At the MACE-MPA-0 (machine-learned potential) level, zircon scandium vanadate (+3% biaxial strain in the (110) plane) shows a strain-induced change in total energy of 13.29 meV atom⁻¹ and a mean biaxial stress (tension positive) of 5.600 GPa.